Calculated properties

Formula, Symmetry, Functional, Remark, Result
monoclinic Sc3Pd2Ga4, C2/m, r²SCAN, -, interband ε2 (3 eV) 11; interband ε2 (5 eV) 10
CuSO4, P-1, r2SCAN+U, -, field gradient Vzz (S) -0.66 ×10²¹ V/m²; field gradient's asymmetry (S) 0.56; quadrupole coupling size (S) 1.11 MHz; highest NQR line (S) 0.583 MHz
rhombohedral PbIn2Br6, R3, r2SCAN+rVV10, -, "electrons per atom (filled shells, Pb 6s) 2.0; band centre from the valence band top (filled shells, Pb 6s) -7.28 eV; electrons per atom (filled shells, Pb 6p) 1.3; electrons per atom (filled shells, In 5s) 1.4; band centre from the valence band top (filled shells, In 5s) -3.21 eV; electrons per atom (filled shells, In 5p) 1.2"
Y2W3Si4, P21/c, r²SCAN, -, field gradient Vzz (Y) 3.26 ×10²¹ V/m²; field gradient's asymmetry (Y) 0.55
monoclinic La2O2(SO4), C2/c, r²SCAN, -, quadrupole coupling size (S) 1.33 MHz; highest NQR line (S) 0.673 MHz
trigonal Ni2RhTe6, P-31m, r2SCAN+rVV10, -, interband ε2 (0.5 eV) 49; interband ε2 (0.75 eV) 38; interband ε2 (1 eV) 31; interband ε2 (1.25 eV) 32; interband ε2 (1.5 eV) 30; interband ε2 (2 eV) 23
trigonal Pu2O2S, P-3m1, r²SCAN, -, distance to the next valence band of its spin 0.11 eV
MgCdGeCl6, P42nm, r2SCAN+rVV10, -, "electrons per atom (filled shells, Cd 4d) 10; band centre from the valence band top (filled shells, Cd 4d) -7.53 eV; electrons per atom (filled shells, Ge 4s) 2.0; band centre from the valence band top (filled shells, Ge 4s) -5.48 eV; electrons per atom (filled shells, Ge 4p) 1.5; electrons per atom (filled shells, Cl 3p) 5.6"
tetragonal Ca5Cu2Au, I4/mcm, r²SCAN, -, bulk modulus 37 GPa
monoclinic Rb2UPu2S6, C2/m, r2SCAN+rVV10, -, distance to the next valence band of its spin 0.00 eV
monoclinic Ba3Pd4Zn2, C2/m, r²SCAN, -, width of hyperbolic range 0.00 eV; mean interband ε2 from 800 to 2500 nm 28
tetragonal Pd6ZnAs, P4/mmm, r²SCAN, -, states at the Fermi level per eV per atom of its element (Pd 4d) 0.76; states at the Fermi level per eV per atom of its element (Zn 3d) 0.006; states at the Fermi level per eV per atom of its element (As 4s) 0.005; states at the Fermi level per eV per atom of its element (As 4p) 0.22
orthorhombic NiCu6Zn5, Immm, r²SCAN, -, volume 12 Å³/atom
orthorhombic DyAsTe, Pnma, HSE, 4f levels left out, calculated least direct gap 0.57 eV; calculated band gap with spin-orbit coupling 0.48 eV; calculated least direct gap with spin-orbit coupling 0.52 eV
Ba2Zn5In3, P-4m2, r²SCAN, -, resistivity times mean free path along worst axis 29.4 ×10⁻¹⁶ Ω m²; spin polarisation of current 12 %
monoclinic Sr2HfVO6, C2/m, r2SCAN+U, -, energy above hull 22 meV/atom; density 6.61 g/cm³; formation energy with spin-orbit coupling -3.323 eV/atom